Calculated properties

- hexagonal Ba₅SrIn₃ (P6₃/mcm): r2SCAN meta-GGA width of hyperbolic range 0.00 eV, mean interband ε2 from 800 to 2500 nm 20
- orthorhombic MnFeCoGa (Pmmm): r2SCAN meta-GGA width of hyperbolic range 0.00 eV, mean interband ε2 from 800 to 2500 nm 43
- delafossite CoPdO₂: r2SCAN+U width of hyperbolic range 0.62 eV, mean interband ε2 from 800 to 2500 nm 3.5
- tetragonal Cu₂IrGa (P4/mmm): r2SCAN meta-GGA width of hyperbolic range 0.00 eV, mean interband ε2 from 800 to 2500 nm 28
- tetragonal NiPd₄In₅ (P4/mmm): r2SCAN meta-GGA width of hyperbolic range 0.00 eV, mean interband ε2 from 800 to 2500 nm 3.6
- orthorhombic Ca₃MgAl (Cmcm): r2SCAN meta-GGA width of hyperbolic range 0.00 eV, mean interband ε2 from 800 to 2500 nm 33
- Fe3Co5 (I4mm): r2SCAN meta-GGA width of hyperbolic range 0.00 eV, mean interband ε2 from 800 to 2500 nm 19
- monoclinic Y₃Pd₇Ge₄ (C2/m): r2SCAN meta-GGA width of hyperbolic range 0.00 eV, mean interband ε2 from 800 to 2500 nm 40